Calculations on a Mo monomer on Cu(100) with RPBE (remark: the same calculation in r2SCAN+rVV10 missed its lab check on barriers) yield a hopping barrier along the easiest diffusion direction of 0.447 eV and an energy barrier for the exchange mechanism with a surface atom of 0.703 eV. With r2SCAN+rVV10, we obtain for the Ru monomer on a monolayer of Rh strained pseudomorphically to Ir(111) (remark: not checked against measurements; the added element's arrangement is assumed) a hopping barrier along the easiest diffusion direction of 0.202 eV. Calculations on a single Ir adatom on W(110), with half a layer of O in threefold hollows (2×1) with r2SCAN+rVV10 (remark: this method missed its lab check on barriers) yield a hopping barrier along the easiest diffusion direction of 1.296 eV and an activation energy for surface diffusion by hopping, second-lowest-barrier direction of 2.574 eV. With DFT-PBEsol, we obtain for Mo/Ta(2 ML)/Mo(110) with the overlayer pseudomorphic, single adatom (remark: not checked against measurements; the added element's arrangement is assumed) a hopping barrier along the easiest diffusion direction of 0.474 eV. With DFT-PBEsol, we obtain for a homoepitaxial Ru adatom on Ru(0001) under 1.5% biaxial compressive strain (remark: not checked against measurements; functionals disagree on its spin) a hopping barrier along the easiest diffusion direction of 0.519 eV. With RPBE, we obtain for a single Co adatom on Ta(110) with Al in a quarter of its top layer (remark: not checked against measurements; the added element's arrangement is assumed) a hopping barrier along the easiest diffusion direction of 0.852 eV and an energy barrier for the exchange mechanism with a surface atom of 0.959 eV. Calculations on a single Mo adatom on Co(0001) with Au in a quarter of its top layer with r2SCAN+rVV10 (remark: not checked against measurements; functionals disagree on its spin; the added element's arrangement is assumed) yield a hopping barrier along the easiest diffusion direction of 0.609 eV and an energy barrier for the exchange mechanism with a surface atom of 1.250 eV. With HSE06//r2SCAN+rVV10, we obtain for an isolated Ni adatom on Cl-terminated Si(100)-(2×1) (one Cl per dimer atom) (remark: the same calculation in r2SCAN+rVV10 missed its lab check on barriers; it lies within the top layers, so is no ordinary adatom) a hopping barrier along the easiest diffusion direction of 1.050 eV and an activation energy for surface diffusion by hopping, second-lowest-barrier direction of 1.144 eV. With rev-vdW-DF2, we obtain for a single Ir adatom on clean α-Al<sub>2</sub>O<sub>3</sub>(0001) (remark: the same calculation in r2SCAN+rVV10 missed its lab check on barriers; assumes that the spin changes freely along the path) a hopping barrier along the easiest diffusion direction of 0.626 eV.